Simulation summary

hybrid DFT (HSE06) gives beta-KSiH₃ a calculated minimum vertical gap between the valence and conduction bands of 2.84 eV.
DFT (r2SCAN) predicts that Y₂LiKO₄ (space group #166) has a mean atomic volume of 14.1 Å3/atom.
hybrid DFT (HSE06) gives vacancy-ordered double perovskite PdCs₂Br₆ a calculated minimum vertical gap between the valence and conduction bands of 1.51 eV.
r²SCAN+rVV10 gives GaGeTe (space group #166) a calculated minimum vertical gap between the valence and conduction bands of 0.50 eV.
PBE perturbation theory with r²SCAN-D4 force constants predicts that Mg ZIF with CH3 at position 2 and F at 4 and 5 has a static dielectric constant (k value) of 2.06.
r²SCAN+rVV10 gives Hf₂NiS₆ (space group #164) a mean atomic volume of 20.3 Å3/atom.
r²SCAN+rVV10 predicts that ZnAl2Se4 (space group Fd-3m) has a net magnetization of 0.00 μB per atom.
r²SCAN+rVV10 gives the (111) Pd₂Rb surface (space group #227) a surface formation energy of 0.74 J/m^2.
r²SCAN+rVV10 predicts that the (0001) surface of CsC6 (space group P63/mmc) has a surface formation energy of 0.38 J/m^2.
r²SCAN+rVV10 gives UO2(SO4) (space group P-1) a calculated band gap of 2.35 eV.
r²SCAN+rVV10 predicts that Li₂CsCl₃ (space group #139) has a formation energy of -2.19 eV atom⁻¹.
VASP (PBEsol with hybrid band edges) predicts that GaAs, doped with 10^16.4 cm⁻³ Zn, grown at 550 °C with anion share 0.8 and 10^−3.5 bar of hydrogen, annealed at 350 °C has a log₁₀ of the free-hole density n_h in cm⁻³ of 16.39, a log₁₀ of the concentration of compensating charges in cm⁻³ of 13.71 and a solute supersaturation Δμ of -1.06 eV.
DFT-PBE gives In₂La₈N₅ (space group #65) a theoretical density of 6.69 g/cm^3, an energy relative to the most stable decomposition products of 67 meV atom⁻¹, a cohesive energy E_c of 5.31 eV atom⁻¹ and a Fermi-level density of states of 0.43 per eV per atom.
DFT (r2SCAN) gives CdK₂I₂F₂ (space group #139) a m_h* along the heaviest direction of 14.32 mₑ, a splitting between the top two valence bands at the VBM of 0.00 eV, a minimum energy separation to the next conduction band for states near the CBM of 3.06 eV and a smallest separation ΔE_min to the next band for near-edge hole states of 0.00 eV.
DFT (r2SCAN) predicts that Al₂Ga₂Eu (space group #139) has a formation energy of -0.49 eV atom⁻¹.
r²SCAN+rVV10 gives BiPdLa (space group #186) a theoretical density of 9.68 g/cm^3, an energy relative to the most stable decomposition products of 43 meV atom⁻¹, a cohesive energy E_c of 4.79 eV atom⁻¹ and a Fermi-level density of states of 0.07 per eV per atom.
VASP (PBEsol) gives 20% MoS₂-alloyed WS₂ (dopant: Ta at 10^20.7/cm³, T_growth: 1100 °C, anion share: 0.75, hydrogen pressure during growth: 10^0 bar) (remark: hydrogen from H2 or its compound with the anion, whichever gives it the lower chemical potential; in holes, at the solubility limit) a log10 of the maximum achievable doping in cm⁻³ of 20.99.
r²SCAN+rVV10 gives the (100) SnPdF₈ surface (space group #12) a semi-local DFT ionization potential (IP) of 9.79 eV and an E_vac − E_CBM (semilocal DFT) of 8.78 eV.
DFT (r2SCAN) gives Ga₈Ir₄Mg₃ (space group #221) a theoretical density of 10.07 g/cm^3, a cohesive energy E_c of 4.13 eV atom⁻¹ and a Fermi-level density of states of 0.362 per eV per atom.
DFT-PBE predicts that the (101̄1) AgBaP surface (space group #194) has a surface formation energy of 0.59 J/m^2.
DFT (r2SCAN) predicts that BeAuIr₃Rh₅ (space group #99) has a formation energy of -0.09 eV atom⁻¹.
hybrid DFT (HSE06) predicts that Cu₂BaSeS (space group #62) has a calculated band gap of 1.88 eV.
Our DFT code (r²SCAN) predicts that AlSb:Be (15% AlAs, [Be] = 10^20.5 cm⁻³, growth temperature 900 °C, anion share 0.7) has an acceptor transition level relative to the VBM of 0.0336 eV.
DFT (r2SCAN) gives ZrSBr (space group #216) a formation energy of -1.70 eV atom⁻¹.
DFT (r2SCAN) gives PtLu₃ (space group #62) (remark: the magnetic order is undecided) a maximum atomic magnetic moment μ_max of 0.03 μ_B, a μ_0M of 0.03 T, a magnitude of the spin polarisation of the Fermi-level density of states of 8 % and a ferromagnetic stabilization energy relative to the lowest competing magnetic order of 2 meV per magnetic atom.
hybrid DFT (HSE06) predicts that BiTlCl₆ (space group #12) has a calculated band gap of 2.42 eV.
GW (G₀W₀@r²SCAN) gives TaGaSr₂O₆ (space group #87) a calculated band gap of 6.32 eV.
DFT (r2SCAN) predicts that hydrogen at an interstitial site (Hᵢ) in PtY₂Lu (space group #62) has an E_bind (single H interstitial) of 0.99 eV, a partial atomic volume of a single added H atom of 3.7 Å^3 and a change in total magnetic moment of the cell on adding one H atom of -0.95 μ_B.
HSE06 defect energies in mass action predicts that WS₂ with Ta impurities at 10^17 cm⁻³, grown at 900 °C under conditions corresponding to 0 on a scale from anion-poor (0) to anion-rich (1) (remark: an upper limit) has a log₁₀ of the concentration of compensating charges in cm⁻³ of 12.
r²SCAN+rVV10 predicts that stishovite (SiO₂) has a theoretical density of 4.29 g/cm^3 and a cohesive energy E_c of 6.47 eV atom⁻¹. As measured, it has a density of 4.289 g/cm³ (stishovite) and a cohesive energy of 1809.7 kJ/mol (stishovite, 298 K, enthalpy of atomisation from thermochemical data).
VASP (r²SCAN) predicts that GaP:Zn ([Zn] = 1×10¹⁷ cm⁻³, ε = −0.18%) has a binding energy of 58.5 meV, an rms radius r_rms of 2.09 nm and a freeze-out temperature T_f of 185 K.
hybrid DFT (HSE06) gives Cu2SO4 (space group Fddd) a calculated band gap of 3.02 eV.